Simulation summary

La2Zr2O7 pyrochlore, +0.5% uniaxial strain along [111]
functional: PET-OMat-S (machine-learned potential)
total energy per atom referenced to zero strain: 0.243 meV per atom
longitudinal stress in uniaxial tension (+) or compression (−): 1.070 GPa

NiO, sheet
functional: rigid-ion Morse (force field)
remark: without LO-TO splitting
highest optical phonon frequency at Γ: 506 1/cm

S3 Sb2, two-dimensional crystal
functional: DFT-PBE
theoretical minimum direct band gap: 1.049 eV

S1 Se1 Sn1 [#10], +1% uniaxial strain along [001]
functional: PBE+D3(BJ)
remark: without LO-TO splitting
highest optical phonon frequency at Γ: 300 1/cm

Al3 Cu2 Pt1 [#42], at 4.5 GPa
functional: DFT (r2SCAN)
electronic density of states near the Fermi level (within about 0.2 eV): 0.321 states/eV per atom

Lu1 O4 Ta1 [#115]
functional: DFT (LDA)
remark: doubtful
CBM effective mass: 0.64 mₑ

Ge2 Mg1 O6 Te1 [#225]
functional: SevenNet-l3i5 (machine-learned potential)
remark: without LO-TO splitting
highest optical phonon frequency at Γ: 865 1/cm

K2 O2 Zn1 [#71]
functional: DFT-PBEsol
ΔHf: -1.2 eV per atom

O5 Ta2 [#65], +2% uniaxial strain along [010]
functional: HSE06@PBE
theoretical bandgap: 4.0 eV
measured: unstrained O5 Ta2 (phase not stated): band gap = 4.0 eV

TlGaSSe [P3m1]
functional: PBE+D3(BJ)
theoretical bandgap: 0.0 eV

Ge1 Si3 Ti2 [#13], +1% biaxial strain in the (001) plane
functional: DFT (r2SCAN)
lattice parameter a: 4.886 Å
lattice parameter b: 8.410 Å
lattice constant c: 4.932 Å
density: 4.762 g/cm³
mean distance to the closest neighbouring atom: 2.556 Å
min. Ti–1NN distance: 2.564 Å

Mo5 N6 Ti1 [#12]
functional: rVV10
remark: doubtful: it includes the strain energy of another functional's geometry
ΔHf: -0.6 eV per atom

Ga5BN6 [R3]
functional: DFT (r2SCAN)
CBM effective mass: 0.23 mₑ

Ag3PbP7 [P21/m]
functional: DFT (r2SCAN)
volume per atom: 21 Å3/atom

Ga1 Te1, two-dimensional crystal
functional: PW91
theoretical bandgap: 1.6 eV

Mg1 S3 Se2 Zn4 [#160], +1.2% uniaxial strain along [1-100]
functional: DFT-PBE
directional harmonic mean hole mass ⟨1/mh*⟩⁻¹: 0.390 mₑ
total energy per atom referenced to zero strain: 0.674 meV per atom
longitudinal stress in uniaxial tension (+) or compression (−): 0.899 GPa